crystal, space group, functional, result
ordered BaZr0.75Ti0.25O3, "I4mm, No. 107", DFT-r2SCAN, average electronic dielectric constant 4.80; mean polar phonon frequency 68 meV; average phonon energy ⟨ħω⟩ 35 meV
GeH2O4Sr, "I-42d, No. 122", DFT-r2SCAN, average electronic dielectric constant 2.93
AsCdPSn, "I212121, No. 24", r2SCAN+rVV10 and r2SCAN, average electronic dielectric constant 12.31
GaNbF6, P312, DFT-r2SCAN, average electronic dielectric constant 2.54
ZnSO4 (zinc sulfate), "F-43m, No. 216", DFT-r2SCAN, average electronic dielectric constant 1.99
Ca11O18SSi4, "I4/mmm, No. 139", DFT-r2SCAN, average electronic dielectric constant 3.13
ordered Hg0.5Zn0.5Se, "Cm, No. 8", r2SCAN+rVV10 and r2SCAN, average electronic dielectric constant 9.09
silver bismuth chromium oxide AgBiCr2O8, "I-4, No. 82", DFT-r2SCAN, average electronic dielectric constant 6.81
O8Se2VY, "Aem2, No. 39", DFT-r2SCAN, average electronic dielectric constant 4.65
lanthanum niobium oxide La3NbO7, "Cmcm, No. 63", DFT-r2SCAN, average electronic dielectric constant 4.68
strontium zinc tin fluoride SrZnSnF6, "P312, No. 149", DFT-r2SCAN, average electronic dielectric constant 2.68
Bi3TaO7, C2221, DFT-r2SCAN, average electronic dielectric constant 6.01